Computed values

* layer of O atoms adsorbed on stepped Ru(10$\bar{1}$5), oxygen coverage 14.8 nm⁻²: BEEF-vdW on rescaled rev-vdW-DF2 geometries (remark: the same calculation in rev-vdW-DF2 missed its lab check on pure metals) average O adsorption energy referenced to gaseous H$_2$O less H$_2$, negative if exothermic 0.28 eV
* layer of atomic O on the (111) facet of Cu, oxygen coverage 9.9 nm⁻²: r2SCAN+rVV10 on rescaled rev-vdW-DF2 geometries (remark: the same calculation in rev-vdW-DF2 missed its lab check on pure metals; the layer reconstructs the surface, and other reconstructions may be lower; metastable, as a structure with a displaced host atom lies over 1 eV lower) average O adsorption energy referenced to gaseous H$_2$O less H$_2$, negative if exothermic 1.21 eV
* O-atom adlayer on NiAl(100) (Al-terminated), oxygen coverage 10.6 nm⁻²: BEEF-vdW on rescaled rev-vdW-DF2 geometries (remark: the same calculation in rev-vdW-DF2 missed its lab check on pure metals; the clean slab may be magnetic; the layer reconstructs the surface, and other reconstructions may be lower; metastable, as a structure with a displaced host atom lies lower) average O adsorption energy referenced to gaseous H$_2$O less H$_2$, negative if exothermic -1.94 eV